Si-site Ta at the Σ11 symmetric tilt grain boundary with (113) boundary plane and [11̄0] tilt axis in fluorite NiSi₂, Γ = 1/0.72 atoms/nm² | DFT (r2SCAN) (remark: not checked against measurements) | segregation energy from its most stable form, off the lattice sites beside an empty Si site, in bulk NiSi2 (negative if bound) (most stable site): -1.58 eV